Relaxed structures from a DFT study of the reaction O-H* + O-Zr(OH)3* → (O)2Zr(OH)2* + H2O (condensation; following O-H* + ZrCl4 → O-ZrCl3* + HCl and then O-ZrCl3* + H2O → O-ZrCl2(OH)* + HCl and then O-ZrCl2(OH)* + H2O → O-ZrCl(OH)2* + HCl and then O-ZrCl(OH)2* + H2O → O-Zr(OH)3* + HCl; the grafted Zr is bonded to one O and two OH of the surface) on hydroxylated α-Al2O3(0001), with 15.3 bridging OH per nm²

They can include metastable forms, forms that only their symmetry keeps from distorting, and reference structures, such as a clean host or a free molecule. Many lattices were held, and may come from another functional. Learned potentials proposed many of the starting structures, and made any amorphous part.

A slab (49 Al, 23 H, 87 O and 1 Zr atoms), relaxed in r2SCAN+rVV10 with the first 35 atoms held:
160
Lattice="12.5758 0 0 -6.2879 10.891 0 0 0 22.5" pbc="T T F"
Al 0.001 0 6
Al 8.085 1.556 6
Al 3.594 3.112 6
Al -0.897 4.668 6
Al 7.187 6.224 6
Al 2.696 7.78 6
Al -1.796 9.335 6
O 11.002 0.59 6.137
O 1.299 1.069 6.137
O 3.871 1.453 6.137
O 6.511 2.146 6.137
O 9.383 2.625 6.137
O -0.621 3.009 6.137
O 2.019 3.702 6.137
O 4.892 4.181 6.137
O 7.464 4.565 6.137
O -2.472 5.258 6.137
O 0.401 5.737 6.137
O 2.972 6.121 6.137
O 5.612 6.814 6.137
O -4.091 7.293 6.137
O -1.519 7.677 6.137
O 1.121 8.369 6.137
O 3.994 8.848 6.137
O 6.565 9.233 6.137
O -3.37 9.925 6.137
O -0.498 10.404 6.137
O 2.074 10.788 6.137
Al 5.39 1.038 7.002
Al 0.899 2.594 7.002
Al 8.984 4.149 7.002
Al 4.492 5.705 7.002
Al 0.001 7.261 7.002
Al -4.49 8.817 7.002
Al 3.594 10.373 7.002
Al 2.694 0.518 7.278
Al 10.78 2.075 7.28
Al 6.29 3.63 7.278
Al 1.795 5.187 7.277
Al -2.694 6.741 7.278
Al 5.391 8.301 7.28
Al 0.9 9.856 7.278
O 4.281 0.064 8.282
O 6.788 0.558 8.28
O 9.599 0.934 8.277
O -0.213 1.623 8.278
O 2.298 2.113 8.268
O 5.108 2.487 8.278
O 7.865 3.179 8.283
O 10.377 3.668 8.276
O 0.612 4.047 8.277
O 3.38 4.736 8.276
O 5.887 5.226 8.279
O 8.696 5.597 8.277
O -1.115 6.292 8.275
O 1.403 6.784 8.279
O 4.207 7.154 8.281
O 6.969 7.847 8.276
O -3.092 8.336 8.275
O -0.281 8.711 8.281
O 2.479 9.404 8.281
O 4.993 9.897 8.278
O -4.77 10.266 8.273
Al 3.592 3.107 9.133
Al 7.186 6.226 9.145
Al 0.009 0.002 9.156
Al 8.089 1.556 9.154
Al -0.907 4.665 9.159
Al 2.697 7.787 9.154
Al -1.798 9.331 9.15
Al 5.389 1.026 9.612
Al 0.891 2.585 9.607
Al 8.977 4.15 9.614
Al 4.495 5.706 9.601
Al -0.003 7.271 9.596
Al -4.488 8.822 9.604
Al 3.603 10.383 9.61
O 2.209 3.595 10.43
O 0.203 5.652 10.449
O 8.298 7.178 10.443
O 8.369 0.127 10.459
O 11.191 0.491 10.464
O 1.12 0.958 10.457
O 3.863 1.66 10.456
O 6.69 2.028 10.469
O 9.19 2.525 10.47
O -0.613 3.24 10.464
O 4.695 4.072 10.468
O 7.441 4.791 10.467
O -2.284 5.136 10.461
O 2.979 6.33 10.478
O 5.791 6.711 10.466
O -1.518 7.893 10.464
O 1.318 8.241 10.476
O 3.818 8.741 10.455
O 6.576 9.47 10.453
O -3.176 9.807 10.462
O -0.666 10.282 10.475
Al 1.762 5.176 11.305
Al 2.699 0.494 11.425
Al 10.783 2.088 11.4
Al 6.277 3.627 11.381
Al -2.713 6.716 11.37
Al 5.418 8.344 11.39
Al 0.938 9.845 11.37
Al -0.01 0.046 11.731
Al 8.057 1.586 11.727
Al 3.557 3.073 11.682
Al 7.163 6.261 11.704
Al 2.768 7.779 11.734
Al -1.802 9.329 11.711
Al -0.869 4.686 11.756
O 5.103 2.68 12.548
O 8.666 5.742 12.55
O 6.95 0.415 12.613
O 9.595 1.125 12.575
O -0.417 1.564 12.621
O 2.431 1.99 12.55
O 7.628 3.12 12.619
O -2.023 3.565 12.61
H 8.381 3.74 12.646
O 0.676 4.348 12.612
O 3.157 4.616 12.611
O 5.953 5.18 12.611
O -1.413 6.184 12.621
O 4.287 7.441 12.634
O 6.794 7.789 12.591
O -2.962 8.216 12.568
H 7.551 8.399 12.626
O -0.252 8.802 12.605
O 2.294 9.307 12.597
O 5.129 9.819 12.569
O -4.768 10.436 12.58
O -2.199 10.833 12.628
H 4.817 0.582 12.672
H 0.325 2.194 12.651
H 4.012 5.065 12.709
O 1.643 6.675 12.675
H 0.842 7.225 12.727
H 3.053 9.917 12.65
H 4.732 6.607 12.83
H -0.832 6.916 12.84
H 7.382 0.141 13.428
H 5.373 9.469 13.43
H 9.778 1.373 13.482
H 2.419 2.045 13.522
H 5.248 2.8 13.487
H -1.658 3.322 13.467
H 6.299 4.908 13.468
H 8.898 5.934 13.459
H -2.719 7.986 13.467
H -0.142 9.201 13.473
H -4.602 10.721 13.481
Zr 1.659 4.928 14.324
H 3.524 6.811 14.687
O 2.083 3.074 15.031
O 3.124 6.029 15.083
O 0.126 5.621 15.367
H 2.258 2.814 15.938
H 0.067 6.243 16.093

A slab (49 Al, 23 H, 87 O and 1 Zr atoms), relaxed in r2SCAN+rVV10 with the first 35 atoms held:
160
Lattice="12.5758 0 0 -6.2879 10.891 0 0 0 22.5" pbc="T T F"
Al 0.001 0 6
Al 8.085 1.556 6
Al 3.594 3.112 6
Al -0.897 4.668 6
Al 7.187 6.224 6
Al 2.696 7.78 6
Al -1.796 9.335 6
O 11.002 0.59 6.137
O 1.299 1.069 6.137
O 3.871 1.453 6.137
O 6.511 2.146 6.137
O 9.383 2.625 6.137
O -0.621 3.009 6.137
O 2.019 3.702 6.137
O 4.892 4.181 6.137
O 7.464 4.565 6.137
O -2.472 5.258 6.137
O 0.401 5.737 6.137
O 2.972 6.121 6.137
O 5.612 6.814 6.137
O -4.091 7.293 6.137
O -1.519 7.677 6.137
O 1.121 8.369 6.137
O 3.994 8.848 6.137
O 6.565 9.233 6.137
O -3.37 9.925 6.137
O -0.498 10.404 6.137
O 2.074 10.788 6.137
Al 5.39 1.038 7.002
Al 0.899 2.594 7.002
Al 8.984 4.149 7.002
Al 4.492 5.705 7.002
Al 0.001 7.261 7.002
Al -4.49 8.817 7.002
Al 3.594 10.373 7.002
Al 2.695 0.52 7.279
Al 10.78 2.075 7.279
Al 6.288 3.63 7.279
Al 1.796 5.185 7.277
Al -2.694 6.742 7.278
Al 5.392 8.3 7.279
Al 0.899 9.857 7.279
O 4.279 0.067 8.282
O 6.788 0.558 8.28
O 9.599 0.932 8.277
O -0.216 1.622 8.28
O 2.295 2.111 8.27
O 5.108 2.487 8.277
O 7.867 3.177 8.28
O 10.379 3.668 8.276
O 0.609 4.047 8.276
O 3.378 4.734 8.276
O 5.889 5.228 8.274
O 8.7 5.598 8.274
O -1.114 6.292 8.281
O 1.396 6.785 8.276
O 4.209 7.155 8.276
O 6.97 7.846 8.277
O -3.091 8.339 8.276
O -0.282 8.713 8.281
O 2.479 9.403 8.281
O 4.993 9.896 8.278
O -4.772 10.266 8.276
Al 7.188 6.222 9.144
Al 2.697 7.782 9.142
Al -1.798 9.338 9.15
Al 0.007 0 9.158
Al 8.087 1.556 9.152
Al 3.593 3.102 9.151
Al -0.905 4.664 9.158
Al 5.384 1.04 9.617
Al 0.888 2.583 9.605
Al 8.979 4.148 9.611
Al 4.491 5.703 9.598
Al -0.005 7.27 9.599
Al -4.489 8.826 9.606
Al 3.602 10.379 9.608
O 2.197 3.589 10.427
O 2.959 6.348 10.445
O 8.297 7.184 10.445
O 8.368 0.125 10.457
O 11.189 0.481 10.469
O 1.113 0.96 10.463
O 3.868 1.684 10.466
O 6.692 2.032 10.474
O 9.195 2.521 10.467
O -0.618 3.239 10.466
O 4.7 4.081 10.458
O 7.455 4.789 10.455
O -2.283 5.141 10.46
O 0.208 5.651 10.467
O 5.792 6.702 10.466
O -1.518 7.901 10.468
O 1.308 8.252 10.477
O 3.82 8.739 10.457
O 6.571 9.461 10.46
O -3.178 9.82 10.462
O -0.67 10.292 10.476
Al 1.786 5.162 11.298
Al 2.703 0.532 11.412
Al 10.784 2.082 11.396
Al 6.276 3.635 11.391
Al -2.714 6.73 11.366
Al 5.417 8.307 11.393
Al 0.93 9.854 11.369
Al 12.555 0.021 11.732
Al 8.06 1.582 11.723
Al 3.562 3.181 11.73
Al 7.171 6.248 11.708
Al 2.742 7.789 11.704
Al -1.814 9.353 11.71
Al -0.898 4.693 11.75
O 8.691 5.751 12.544
H 4.436 6.354 12.5
O 6.955 0.414 12.614
O 9.6 1.108 12.57
O -0.424 1.545 12.628
O 2.429 2.022 12.569
O 5.097 2.682 12.57
O 7.649 3.103 12.626
O -2.038 3.559 12.611
H 8.406 3.717 12.644
O 3.112 4.706 12.569
O 6.032 5.137 12.601
O -1.409 6.203 12.626
O 4.258 7.312 12.596
O 6.794 7.776 12.601
O -2.965 8.233 12.572
H 7.551 8.387 12.618
O -0.263 8.823 12.613
O 2.299 9.306 12.601
O 5.126 9.765 12.586
H 3.052 9.923 12.647
O -4.766 10.448 12.574
O -2.206 10.861 12.63
H 4.803 0.622 12.672
H 0.338 2.152 12.652
O 0.602 4.332 12.656
O 1.629 6.716 12.706
H -0.797 6.935 12.751
H 0.851 7.288 12.823
H 7.392 0.145 13.428
H -1.639 3.307 13.45
H 6.428 4.844 13.426
H 5.423 9.432 13.437
H 9.773 1.376 13.474
H 2.611 1.946 13.515
H 5.223 2.916 13.491
H 8.909 5.955 13.453
H -2.689 7.983 13.456
H -0.168 9.251 13.469
H -4.596 10.709 13.48
Zr 1.805 4.899 14.137
H 3.799 6.879 14.142
O 3.486 6.336 14.925
O 2.491 3.277 15.135
H 4.269 5.847 15.203
O 0.595 5.771 15.433
H 2.329 3.034 16.048
H 0.33 6.506 15.982

A slab (49 Al, 21 H, 86 O and 1 Zr atoms), relaxed in r2SCAN+rVV10 with the first 35 atoms held:
157
Lattice="12.5758 0 0 -6.2879 10.891 0 0 0 22.5" pbc="T T F"
Al 0.001 0 6
Al 8.085 1.556 6
Al 3.594 3.112 6
Al -0.897 4.668 6
Al 7.187 6.224 6
Al 2.696 7.78 6
Al -1.796 9.335 6
O 11.002 0.59 6.137
O 1.299 1.069 6.137
O 3.871 1.453 6.137
O 6.511 2.146 6.137
O 9.383 2.625 6.137
O -0.621 3.009 6.137
O 2.019 3.702 6.137
O 4.892 4.181 6.137
O 7.464 4.565 6.137
O -2.472 5.258 6.137
O 0.401 5.737 6.137
O 2.972 6.121 6.137
O 5.612 6.814 6.137
O -4.091 7.293 6.137
O -1.519 7.677 6.137
O 1.121 8.369 6.137
O 3.994 8.848 6.137
O 6.565 9.233 6.137
O -3.37 9.925 6.137
O -0.498 10.404 6.137
O 2.074 10.788 6.137
Al 5.39 1.038 7.002
Al 0.899 2.594 7.002
Al 8.984 4.149 7.002
Al 4.492 5.705 7.002
Al 0.001 7.261 7.002
Al -4.49 8.817 7.002
Al 3.594 10.373 7.002
Al 2.695 0.518 7.278
Al 10.779 2.074 7.279
Al 6.29 3.63 7.278
Al 1.797 5.189 7.277
Al -2.694 6.743 7.278
Al 5.39 8.298 7.28
Al 0.9 9.855 7.279
O 4.276 0.067 8.279
O 6.788 0.559 8.278
O 9.599 0.932 8.278
O -0.215 1.621 8.279
O 2.296 2.114 8.274
O 5.109 2.488 8.277
O 7.869 3.178 8.28
O 10.379 3.669 8.275
O 0.615 4.045 8.278
O 3.378 4.733 8.278
O 5.889 5.225 8.276
O 8.701 5.599 8.278
O -1.114 6.291 8.277
O 1.399 6.784 8.278
O 4.208 7.154 8.279
O 6.971 7.846 8.278
O -3.094 8.339 8.275
O -0.284 8.712 8.277
O 2.479 9.403 8.28
O 4.99 9.893 8.278
O -4.774 10.267 8.277
Al 3.597 3.108 9.14
Al -0.905 4.665 9.148
Al 7.189 6.222 9.149
Al -1.799 9.335 9.15
Al 8.088 1.555 9.153
Al 2.698 7.785 9.161
Al 6.288 10.887 9.152
Al 5.392 1.034 9.609
Al 0.891 2.586 9.603
Al 8.98 4.149 9.612
Al 4.497 5.707 9.602
Al -0.004 7.274 9.6
Al -4.495 8.817 9.607
Al 3.592 10.372 9.613
O 8.361 0.124 10.461
O 11.188 0.481 10.466
O 1.114 0.963 10.463
O 3.868 1.674 10.457
O 6.693 2.034 10.467
O 9.197 2.521 10.466
O -0.621 3.232 10.456
O 2.206 3.585 10.453
O 4.7 4.075 10.465
O 7.46 4.789 10.461
O -2.281 5.14 10.467
O 0.209 5.639 10.45
O 2.972 6.34 10.455
O 5.8 6.702 10.457
O 8.298 7.185 10.458
O -1.524 7.899 10.458
O 1.308 8.254 10.466
O 3.803 8.739 10.467
O 6.564 9.458 10.459
O -3.186 9.812 10.462
O -0.683 10.294 10.464
Al 1.786 5.192 11.29
Al 2.695 0.512 11.386
Al 10.782 2.078 11.393
Al 6.291 3.629 11.393
Al -2.7 6.733 11.377
Al 5.39 8.299 11.386
Al 0.907 9.849 11.386
Al 12.553 0.023 11.721
Al 8.062 1.576 11.723
Al 3.577 3.113 11.701
Al -0.883 4.674 11.726
Al 7.161 6.244 11.716
Al -1.816 9.354 11.717
Al 2.666 7.781 11.757
O 4.237 7.315 12.548
O 6.933 0.439 12.6
H 4.827 0.593 12.65
O 9.605 1.111 12.568
O -0.419 1.547 12.623
O 2.451 2.004 12.608
O 5.107 2.663 12.569
O 7.658 3.098 12.625
O -2.02 3.566 12.617
O 0.649 4.253 12.612
O 3.17 4.651 12.611
O 6.026 5.116 12.595
H 3.93 5.269 12.642
O 8.703 5.767 12.564
O -1.309 6.228 12.606
H -0.601 6.901 12.57
O 6.767 7.766 12.619
O -2.949 8.222 12.594
H 7.522 8.381 12.64
O -0.274 8.861 12.557
O 2.27 9.323 12.626
O 5.139 9.781 12.601
H 3.029 9.932 12.649
O -4.767 10.439 12.564
O -2.219 10.874 12.621
H 0.332 2.167 12.656
H 8.407 3.719 12.656
O 1.613 6.656 12.673
H 7.308 0.16 13.44
H 2.855 1.722 13.435
H -1.622 3.287 13.447
H -2.589 7.967 13.447
H 5.509 9.496 13.44
H 9.769 1.367 13.477
H 5.243 2.926 13.481
H 6.373 4.852 13.452
H 8.841 6.04 13.472
H 4.413 7.494 13.472
H -0.089 9.074 13.473
H -4.604 10.696 13.473
Zr 1.447 5.306 14.094
H -0.913 5.985 14.683
O -0.125 5.775 15.204
O 2.848 4.783 15.44
H 2.779 4.811 16.397

A slab (49 Al, 21 H, 86 O and 1 Zr atoms), relaxed in r2SCAN+rVV10 with the first 35 atoms held:
157
Lattice="12.5758 0 0 -6.2879 10.891 0 0 0 22.5" pbc="T T F"
Al 0.001 0 6
Al 8.085 1.556 6
Al 3.594 3.112 6
Al -0.897 4.668 6
Al 7.187 6.224 6
Al 2.696 7.78 6
Al -1.796 9.335 6
O 11.002 0.59 6.137
O 1.299 1.069 6.137
O 3.871 1.453 6.137
O 6.511 2.146 6.137
O 9.383 2.625 6.137
O -0.621 3.009 6.137
O 2.019 3.702 6.137
O 4.892 4.181 6.137
O 7.464 4.565 6.137
O -2.472 5.258 6.137
O 0.401 5.737 6.137
O 2.972 6.121 6.137
O 5.612 6.814 6.137
O -4.091 7.293 6.137
O -1.519 7.677 6.137
O 1.121 8.369 6.137
O 3.994 8.848 6.137
O 6.565 9.233 6.137
O -3.37 9.925 6.137
O -0.498 10.404 6.137
O 2.074 10.788 6.137
Al 5.39 1.038 7.002
Al 0.899 2.594 7.002
Al 8.984 4.149 7.002
Al 4.492 5.705 7.002
Al 0.001 7.261 7.002
Al -4.49 8.817 7.002
Al 3.594 10.373 7.002
Al 2.696 0.518 7.278
Al 10.779 2.073 7.279
Al 6.291 3.63 7.279
Al 1.797 5.188 7.276
Al -2.694 6.744 7.278
Al 5.39 8.299 7.279
Al 0.898 9.856 7.28
O 4.274 0.07 8.277
O 6.788 0.562 8.276
O 9.6 0.933 8.279
O -0.214 1.62 8.279
O 2.295 2.116 8.276
O 5.109 2.491 8.278
O 7.87 3.179 8.282
O 10.379 3.669 8.277
O 0.615 4.044 8.278
O 3.378 4.733 8.281
O 5.89 5.225 8.279
O 8.702 5.598 8.279
O -1.116 6.289 8.274
O 1.398 6.782 8.277
O 4.208 7.153 8.278
O 6.972 7.845 8.279
O -3.094 8.338 8.274
O -0.286 8.711 8.277
O 2.479 9.404 8.278
O 4.991 9.893 8.276
O -4.774 10.267 8.276
Al 3.598 3.106 9.144
Al -0.905 4.667 9.14
Al 7.192 6.223 9.149
Al 6.289 10.884 9.149
Al 8.087 1.554 9.159
Al 2.694 7.787 9.153
Al -1.799 9.337 9.154
Al 5.392 1.035 9.61
Al 0.892 2.583 9.601
Al 8.981 4.146 9.613
Al 4.497 5.709 9.6
Al -0.009 7.277 9.604
Al -4.488 8.815 9.608
Al 3.589 10.375 9.612
O 0.201 5.635 10.444
O 8.358 0.125 10.461
O 11.191 0.477 10.465
O 1.119 0.962 10.462
O 3.867 1.684 10.456
O 6.695 2.038 10.467
O 9.197 2.52 10.471
O -0.622 3.227 10.454
O 2.202 3.59 10.459
O 4.694 4.083 10.478
O 7.464 4.789 10.467
O -2.285 5.14 10.474
O 2.973 6.343 10.455
O 5.801 6.701 10.459
O 8.302 7.185 10.467
O -1.532 7.885 10.456
O 1.31 8.258 10.46
O 3.813 8.737 10.456
O 6.568 9.457 10.457
O -3.182 9.807 10.461
O -0.687 10.296 10.452
Al 1.779 5.201 11.276
Al 2.707 0.507 11.38
Al 10.779 2.068 11.391
Al 6.291 3.629 11.389
Al -2.694 6.733 11.398
Al 5.396 8.3 11.382
Al 0.897 9.851 11.407
Al 12.562 0.02 11.717
Al 8.059 1.565 11.735
Al 3.568 3.127 11.713
Al -0.889 4.655 11.707
Al 7.158 6.243 11.711
Al 2.685 7.806 11.738
Al -1.791 9.342 11.722
O 4.238 7.311 12.548
O 6.91 0.445 12.585
H 4.849 0.569 12.639
O 9.609 1.102 12.564
O -0.413 1.54 12.624
O 2.455 2.004 12.617
O 5.105 2.673 12.563
O 7.655 3.094 12.633
O -2.02 3.548 12.617
O 0.644 4.266 12.609
O 3.138 4.675 12.634
O 6.035 5.113 12.61
H 3.887 5.308 12.649
O 8.685 5.785 12.606
O -1.283 6.205 12.584
O 6.771 7.769 12.619
O -2.929 8.219 12.614
H 7.521 8.39 12.631
O -0.261 8.934 12.596
O 2.298 9.34 12.603
O 5.148 9.779 12.598
H 3.046 9.961 12.621
O -4.76 10.436 12.561
O -2.216 10.874 12.606
H 0.343 2.152 12.656
H 8.411 3.705 12.673
O 1.591 6.712 12.651
H -0.057 7.988 12.665
H 7.16 0.072 13.435
H 2.878 1.69 13.421
H -1.616 3.258 13.44
H 6.449 4.821 13.427
H 5.522 9.494 13.436
H 9.771 1.325 13.481
H 5.32 2.848 13.478
H -1.453 6.081 13.528
H 8.726 6.188 13.476
H 4.386 7.538 13.467
H -2.54 8.066 13.48
H -4.594 10.691 13.469
Zr 1.347 5.399 14.062
O -0.311 5.779 15.144
H 3.592 4.691 15.415
O 2.711 5.063 15.473
H -0.466 5.766 16.089

A slab (49 Al, 21 H, 86 O and 1 Zr atoms), relaxed in r2SCAN+rVV10 with the first 35 atoms held:
157
Lattice="12.5758 0 0 -6.2879 10.891 0 0 0 22.5" pbc="T T F"
Al 0.001 0 6
Al 8.085 1.556 6
Al 3.594 3.112 6
Al -0.897 4.668 6
Al 7.187 6.224 6
Al 2.696 7.78 6
Al -1.796 9.335 6
O 11.002 0.59 6.137
O 1.299 1.069 6.137
O 3.871 1.453 6.137
O 6.511 2.146 6.137
O 9.383 2.625 6.137
O -0.621 3.009 6.137
O 2.019 3.702 6.137
O 4.892 4.181 6.137
O 7.464 4.565 6.137
O -2.472 5.258 6.137
O 0.401 5.737 6.137
O 2.972 6.121 6.137
O 5.612 6.814 6.137
O -4.091 7.293 6.137
O -1.519 7.677 6.137
O 1.121 8.369 6.137
O 3.994 8.848 6.137
O 6.565 9.233 6.137
O -3.37 9.925 6.137
O -0.498 10.404 6.137
O 2.074 10.788 6.137
Al 5.39 1.038 7.002
Al 0.899 2.594 7.002
Al 8.984 4.149 7.002
Al 4.492 5.705 7.002
Al 0.001 7.261 7.002
Al -4.49 8.817 7.002
Al 3.594 10.373 7.002
Al 2.696 0.518 7.278
Al 10.779 2.073 7.279
Al 6.291 3.63 7.279
Al 1.797 5.188 7.276
Al -2.694 6.744 7.278
Al 5.39 8.299 7.28
Al 0.899 9.856 7.28
O 4.274 0.07 8.277
O 6.788 0.562 8.276
O 9.6 0.933 8.279
O -0.214 1.62 8.279
O 2.296 2.116 8.276
O 5.109 2.491 8.278
O 7.87 3.178 8.282
O 10.38 3.669 8.276
O 0.616 4.044 8.278
O 3.378 4.733 8.281
O 5.89 5.225 8.28
O 8.702 5.598 8.279
O -1.116 6.289 8.274
O 1.399 6.782 8.278
O 4.208 7.153 8.278
O 6.972 7.844 8.279
O -3.094 8.338 8.274
O -0.285 8.711 8.277
O 2.479 9.404 8.278
O 4.991 9.894 8.275
O -4.774 10.267 8.275
Al 3.598 3.107 9.144
Al -0.904 4.667 9.14
Al 7.193 6.222 9.149
Al 6.29 10.884 9.149
Al 8.087 1.554 9.159
Al 2.694 7.787 9.153
Al -1.799 9.337 9.154
Al 5.392 1.035 9.61
Al 0.893 2.584 9.601
Al 8.982 4.146 9.613
Al 4.497 5.709 9.601
Al -0.009 7.277 9.604
Al -4.488 8.815 9.608
Al 3.589 10.375 9.612
O 0.201 5.635 10.444
O 8.358 0.125 10.46
O 11.191 0.477 10.465
O 1.119 0.962 10.462
O 3.867 1.685 10.457
O 6.694 2.038 10.467
O 9.197 2.52 10.471
O -0.622 3.226 10.454
O 2.202 3.59 10.46
O 4.694 4.084 10.478
O 7.464 4.789 10.466
O -2.285 5.14 10.473
O 2.972 6.342 10.456
O 5.801 6.701 10.459
O 8.302 7.185 10.467
O -1.531 7.885 10.456
O 1.31 8.257 10.46
O 3.813 8.737 10.456
O 6.569 9.457 10.457
O -3.182 9.808 10.461
O -0.687 10.296 10.452
Al 1.778 5.201 11.277
Al 2.708 0.508 11.38
Al 10.779 2.067 11.391
Al 6.291 3.629 11.388
Al -2.694 6.733 11.397
Al 5.397 8.3 11.382
Al 0.898 9.851 11.407
Al 12.562 0.02 11.717
Al 8.059 1.565 11.735
Al 3.568 3.129 11.714
Al -0.891 4.655 11.706
Al 7.158 6.244 11.711
Al 2.685 7.805 11.738
Al -1.791 9.343 11.722
O 4.239 7.311 12.548
O 6.91 0.445 12.585
H 4.849 0.57 12.64
O 9.609 1.101 12.563
O -0.413 1.54 12.623
O 2.454 2.004 12.617
O 5.104 2.674 12.564
O 7.655 3.094 12.633
O -2.021 3.548 12.616
O 0.642 4.265 12.609
O 3.137 4.674 12.637
O 6.036 5.113 12.609
O 8.686 5.784 12.604
O -1.282 6.205 12.582
O 6.771 7.769 12.619
O -2.928 8.219 12.614
H 7.521 8.39 12.632
O -0.261 8.934 12.596
O 2.299 9.339 12.603
O 5.148 9.779 12.598
H 3.047 9.961 12.621
O -4.759 10.436 12.561
O -2.216 10.874 12.606
H 0.344 2.151 12.656
H 8.412 3.705 12.671
H 3.885 5.307 12.655
O 1.591 6.712 12.651
H -0.056 7.989 12.664
H 7.159 0.073 13.436
H 2.878 1.69 13.421
H -1.618 3.258 13.44
H 6.455 4.819 13.424
H 5.52 9.495 13.437
H 9.771 1.322 13.481
H 5.316 2.861 13.479
H -1.452 6.086 13.527
H 8.73 6.183 13.476
H 4.386 7.541 13.466
H -2.541 8.066 13.481
H -4.594 10.691 13.469
Zr 1.332 5.401 14.063
O -0.331 5.796 15.136
H 3.551 4.67 15.466
O 2.674 5.053 15.489
H -0.472 5.786 16.084

A slab (49 Al, 21 H, 86 O and 1 Zr atoms), relaxed in r2SCAN+rVV10 with the first 35 atoms held:
157
Lattice="12.5758 0 0 -6.2879 10.891 0 0 0 22.5" pbc="T T F"
Al 0.001 0 6
Al 8.085 1.556 6
Al 3.594 3.112 6
Al -0.897 4.668 6
Al 7.187 6.224 6
Al 2.696 7.78 6
Al -1.796 9.335 6
O 11.002 0.59 6.137
O 1.299 1.069 6.137
O 3.871 1.453 6.137
O 6.511 2.146 6.137
O 9.383 2.625 6.137
O -0.621 3.009 6.137
O 2.019 3.702 6.137
O 4.892 4.181 6.137
O 7.464 4.565 6.137
O -2.472 5.258 6.137
O 0.401 5.737 6.137
O 2.972 6.121 6.137
O 5.612 6.814 6.137
O -4.091 7.293 6.137
O -1.519 7.677 6.137
O 1.121 8.369 6.137
O 3.994 8.848 6.137
O 6.565 9.233 6.137
O -3.37 9.925 6.137
O -0.498 10.404 6.137
O 2.074 10.788 6.137
Al 5.39 1.038 7.002
Al 0.899 2.594 7.002
Al 8.984 4.149 7.002
Al 4.492 5.705 7.002
Al 0.001 7.261 7.002
Al -4.49 8.817 7.002
Al 3.594 10.373 7.002
Al 2.695 0.519 7.278
Al 10.781 2.074 7.279
Al 6.289 3.631 7.278
Al 1.797 5.189 7.281
Al -2.693 6.742 7.277
Al 5.389 8.298 7.279
Al 0.9 9.853 7.279
O 4.274 0.068 8.28
O 6.788 0.561 8.276
O 9.602 0.932 8.276
O -0.213 1.621 8.279
O 2.295 2.115 8.279
O 5.104 2.486 8.277
O 7.87 3.179 8.279
O 10.381 3.673 8.275
O 0.616 4.043 8.279
O 3.375 4.735 8.278
O 5.89 5.225 8.274
O 8.7 5.6 8.276
O -1.115 6.292 8.276
O 1.396 6.782 8.278
O 4.207 7.154 8.279
O 6.973 7.845 8.28
O -3.092 8.336 8.277
O -0.285 8.711 8.275
O 2.482 9.402 8.277
O 4.994 9.893 8.275
O -4.772 10.266 8.279
Al 8.09 1.555 9.148
Al 3.589 3.115 9.143
Al -0.897 4.671 9.141
Al 7.186 6.219 9.143
Al -1.792 9.331 9.145
Al -6.287 10.89 9.147
Al 2.693 7.777 9.161
Al 5.389 1.04 9.604
Al 0.897 2.6 9.615
Al 8.987 4.149 9.607
Al 4.478 5.711 9.611
Al 0.004 7.261 9.613
Al -4.493 8.811 9.603
Al 3.592 10.367 9.606
O 4.716 4.074 10.447
O 1.305 8.277 10.447
O 8.364 0.129 10.455
O 11.192 0.47 10.463
O 1.117 0.962 10.468
O 3.864 1.68 10.466
O 6.694 2.037 10.462
O 9.196 2.517 10.46
O -0.639 3.217 10.452
O 2.204 3.59 10.48
O 7.472 4.79 10.464
O -2.29 5.154 10.464
O 0.203 5.63 10.463
O 2.967 6.344 10.467
O 5.801 6.699 10.458
O 8.304 7.187 10.467
O -1.516 7.895 10.472
O 3.809 8.741 10.462
O 6.568 9.45 10.462
O -3.18 9.803 10.458
O -0.683 10.3 10.456
Al 2.702 0.5 11.352
Al 10.775 2.053 11.39
Al 6.294 3.63 11.382
Al -2.692 6.739 11.388
Al 5.382 8.285 11.391
Al 0.912 9.862 11.375
Al 1.791 5.21 11.469
Al 8.062 1.582 11.715
Al 3.598 3.161 11.691
Al -0.883 4.669 11.686
Al 7.158 6.239 11.702
Al 2.668 7.794 11.737
Al -1.798 9.354 11.711
Al 6.271 10.882 11.714
O 4.218 7.31 12.549
O 4.069 0.001 12.599
O 6.937 0.454 12.599
H 4.831 0.608 12.624
O 9.594 1.105 12.569
O -0.429 1.484 12.626
O 5.113 2.653 12.556
O 7.664 3.105 12.622
O -2.02 3.549 12.576
H 8.41 3.728 12.637
O 0.63 4.256 12.598
O 3.182 4.641 12.621
O 6.043 5.107 12.599
O 8.684 5.809 12.63
O -1.297 6.188 12.613
O 1.565 6.683 12.608
O 6.772 7.76 12.621
O -2.92 8.228 12.622
H 7.514 8.389 12.628
O -0.258 8.902 12.573
O 2.279 9.338 12.609
O 5.147 9.757 12.604
H 3.037 9.947 12.631
O -4.748 10.458 12.567
O 2.468 2.031 12.656
H 3.897 5.295 12.701
H 0.65 6.988 12.7
H 7.343 0.168 13.423
H 2.943 1.669 13.425
H 6.448 4.82 13.422
H -2.476 8.018 13.447
H 5.518 9.466 13.441
H 9.783 1.348 13.477
H 5.254 2.929 13.464
H -1.963 3.45 13.539
H -1.623 5.92 13.476
H 8.653 6.308 13.451
H 4.335 7.505 13.48
H -0.102 9.21 13.467
H -4.542 10.663 13.484
Zr 0.584 2.685 13.759
O 1.809 1.724 15.099
O -0.855 3.24 15.071
H 1.712 1.655 16.05
H -1.055 3.227 16.006
